Computed values

Cd₂SeTe (P4/mmm) | vdW-DF2 | density of states within about 0.2 eV of the Fermi energy: 0.514 states/eV per atom | Fermi velocity averaged over the Fermi surface: 3.653 10⁵ m/s
Si₃C (P3m1) | GFN1-xTB (tight binding) | density of states within about 0.2 eV of the Fermi energy: 0.047 states/eV per atom
In₃Nb₅ (Cmmm) | HSE12s | density of states within about 0.2 eV of the Fermi energy: 0.483 states/eV per atom
InBSb₂ (P4̄m2) | TM | density of states within about 0.2 eV of the Fermi energy: 0.127 states/eV per atom
AgCa₂SrN (P4/mmm) | HSE06 | density of states within about 0.2 eV of the Fermi energy: 0.468 states/eV per atom
NbMoVS₆ (Cm), -2% isotropic strain within the (001) plane | LDA | density of states within about 0.2 eV of the Fermi energy: 0.316 states/eV per atom | energy relative to the unstrained structure: 11.45 meV per atom | average in-plane stress (tensile positive): -5.844 GPa
ZnCu₂V (P4/mmm) | PBEsol+SOC | density of states within about 0.2 eV of the Fermi energy: 0.711 states/eV per atom
AlTi₄C₂Se (P6̄m2) | PBEsol | density of states within about 0.2 eV of the Fermi energy: 0.257 states/eV per atom | Hill shear modulus: 125.1 GPa | E_Hill: 296.1 GPa | elastic stiffness coefficient c11: 324.7 GPa | elastic stiffness coefficient c12: 70.33 GPa | elastic stiffness coefficient c13: 79.87 GPa